Calculated properties

Calculations on LaAuIn (space group No. 62) with r²SCAN yield an absorption of a small sphere in water (400 to 700 nm) of 20 μm²/μm³ and an absorption of a small sphere in water (700 to 1350 nm) of 6.1 μm²/μm³. With r²SCAN, we obtain for CaLa₃Zn₃ (space group No. 65) an absorption of a small sphere in water (400 to 700 nm) of 23 μm²/μm³ and an absorption of a small sphere in water (700 to 1350 nm) of 4.8 μm²/μm³. Calculations on ScZn₂ (space group No. 189) with r²SCAN yield an absorption of a small sphere in water (400 to 700 nm) of 19 μm²/μm³ and an absorption of a small sphere in water (700 to 1350 nm) of 5.1 μm²/μm³. With r²SCAN, we obtain for Sc₃TiAs₄ (space group No. 65) an absorption of a small sphere in water (400 to 700 nm) of 13 μm²/μm³ and an absorption of a small sphere in water (700 to 1350 nm) of 6.6 μm²/μm³. With r²SCAN, we obtain for Sr₂NiPd₃As₄ (space group No. 115) an absorption of a small sphere in water (400 to 700 nm) of 30 μm²/μm³ and an absorption of a small sphere in water (700 to 1350 nm) of 6.6 μm²/μm³. With r²SCAN, we obtain for HfPt₅As (space group No. 123) an absorption of a small sphere in water (400 to 700 nm) of 8.9 μm²/μm³ and an absorption of a small sphere in water (700 to 1350 nm) of 3.9 μm²/μm³. Calculations on Y₄PtSn₈ (space group No. 25) with r²SCAN yield an absorption of a small sphere in water (400 to 700 nm) of 14 μm²/μm³ and an absorption of a small sphere in water (700 to 1350 nm) of 5.7 μm²/μm³. Calculations on GdPdSn (space group Pnma) with r²SCAN yield an absorption of a small sphere in water (400 to 700 nm) of 18 μm²/μm³ and an absorption of a small sphere in water (700 to 1350 nm) of 7.1 μm²/μm³. Calculations on YMg3Rh (space group P21/m) with r²SCAN yield an absorption of a small sphere in water (400 to 700 nm) of 22 μm²/μm³ and an absorption of a small sphere in water (700 to 1350 nm) of 4.4 μm²/μm³. With r²SCAN, we obtain for Yb₂Cd(BO₃)₂ (space group No. 12) an absorption of a small sphere in water (400 to 700 nm) of 5.0 μm²/μm³ and an absorption of a small sphere in water (700 to 1350 nm) of 6.3 μm²/μm³. With r²SCAN, we obtain for SrGa (space group No. 63) an absorption of a small sphere in water (400 to 700 nm) of 23 μm²/μm³ and an absorption of a small sphere in water (700 to 1350 nm) of 8.1 μm²/μm³. With r²SCAN, we obtain for Ti5WSn2 (space group I4/mmm) an absorption of a small sphere in water (400 to 700 nm) of 11 μm²/μm³ and an absorption of a small sphere in water (700 to 1350 nm) of 4.7 μm²/μm³. With r²SCAN, we obtain for Ba3Sr (space group P4/mmm) an absorption of a small sphere in water (400 to 700 nm) of 55 μm²/μm³ and an absorption of a small sphere in water (700 to 1350 nm) of 11 μm²/μm³. With r²SCAN, we obtain for SrNiPdBi₂ (space group No. 11) an absorption of a small sphere in water (400 to 700 nm) of 23 μm²/μm³ and an absorption of a small sphere in water (700 to 1350 nm) of 6.8 μm²/μm³. With r²SCAN, we obtain for BaNi₅P₂ (space group No. 71) an absorption of a small sphere in water (400 to 700 nm) of 21 μm²/μm³ and an absorption of a small sphere in water (700 to 1350 nm) of 7.1 μm²/μm³. Calculations on Cu₆ZnAl₅ (space group No. 71) with r²SCAN yield an absorption of a small sphere in water (400 to 700 nm) of 8.0 μm²/μm³ and an absorption of a small sphere in water (700 to 1350 nm) of 3.4 μm²/μm³. With r²SCAN, we obtain for ReOs3 (space group P63/mmc) an absorption of a small sphere in water (400 to 700 nm) of 5.4 μm²/μm³ and an absorption of a small sphere in water (700 to 1350 nm) of 5.9 μm²/μm³. With r²SCAN, we obtain for Zr₂Ni₂Rh₄B (space group No. 139) an absorption of a small sphere in water (400 to 700 nm) of 8.0 μm²/μm³ and an absorption of a small sphere in water (700 to 1350 nm) of 2.7 μm²/μm³. Calculations on HfZr₅C₅ (space group No. 12) with r²SCAN yield an absorption of a small sphere in water (400 to 700 nm) of 17 μm²/μm³ and an absorption of a small sphere in water (700 to 1350 nm) of 5.5 μm²/μm³. With r²SCAN, we obtain for SrCu₅As₃ (space group No. 63) an absorption of a small sphere in water (400 to 700 nm) of 13 μm²/μm³ and an absorption of a small sphere in water (700 to 1350 nm) of 10 μm²/μm³. With r²SCAN, we obtain for Sc₂AuGe (space group No. 11) an absorption of a small sphere in water (400 to 700 nm) of 17 μm²/μm³ and an absorption of a small sphere in water (700 to 1350 nm) of 6.3 μm²/μm³. Calculations on La₂PdCu₃Ge₄ (space group No. 115) with r²SCAN yield an absorption of a small sphere in water (400 to 700 nm) of 18 μm²/μm³ and an absorption of a small sphere in water (700 to 1350 nm) of 7.0 μm²/μm³. Calculations on BaNiRhP₂ (space group No. 119) with r²SCAN yield an absorption of a small sphere in water (400 to 700 nm) of 22 μm²/μm³ and an absorption of a small sphere in water (700 to 1350 nm) of 12 μm²/μm³. Calculations on La₃Al₂Si₄ (space group No. 12) with r²SCAN yield an absorption of a small sphere in water (400 to 700 nm) of 13 μm²/μm³ and an absorption of a small sphere in water (700 to 1350 nm) of 5.0 μm²/μm³. With r²SCAN, we obtain for Nb₃Ir₂In₃ (space group No. 189) an absorption of a small sphere in water (400 to 700 nm) of 12 μm²/μm³ and an absorption of a small sphere in water (700 to 1350 nm) of 3.7 μm²/μm³. Calculations on La₃Ni₂Ga₄ (space group No. 12) with r²SCAN yield an absorption of a small sphere in water (400 to 700 nm) of 18 μm²/μm³ and an absorption of a small sphere in water (700 to 1350 nm) of 5.4 μm²/μm³. Calculations on WMoTe2S2 (space group P-6m2) with r2SCAN+rVV10 yield an absorption of a small sphere in water (400 to 700 nm) of 6.2 μm²/μm³ and an absorption of a small sphere in water (700 to 1350 nm) of 1.1 μm²/μm³. With r²SCAN, we obtain for MgZrIn₂ (space group No. 139) an absorption of a small sphere in water (400 to 700 nm) of 12 μm²/μm³ and an absorption of a small sphere in water (700 to 1350 nm) of 5.4 μm²/μm³. With r²SCAN, we obtain for Ca₃Au₂In₉ (space group No. 71) an absorption of a small sphere in water (400 to 700 nm) of 12 μm²/μm³ and an absorption of a small sphere in water (700 to 1350 nm) of 3.6 μm²/μm³. Calculations on TaRuPtCu (space group No. 216) with r²SCAN yield an absorption of a small sphere in water (400 to 700 nm) of 9.2 μm²/μm³ and an absorption of a small sphere in water (700 to 1350 nm) of 3.5 μm²/μm³. With r²SCAN, we obtain for La2FeAuC (space group P4/mmm) an absorption of a small sphere in water (400 to 700 nm) of 23 μm²/μm³ and an absorption of a small sphere in water (700 to 1350 nm) of 6.8 μm²/μm³. Calculations on La₃Pd₂Sn₇ (space group No. 65) with r²SCAN yield an absorption of a small sphere in water (400 to 700 nm) of 15 μm²/μm³ and an absorption of a small sphere in water (700 to 1350 nm) of 4.5 μm²/μm³.